zinc-blende Ge$_{0.5}$Si$_{0.5}$, point defect $\mathrm{Ni_{i}}$, ordered host, defect in charge state 0 by PBEsol -> radial distance R of the 3 nearest Si atoms from Ni 2.31 Å, radial distance R of the 3 nearest Ge atoms from Ni 2.46 Å, separation between nickel and its 4th closest neighboring silicon atom 3.17 Å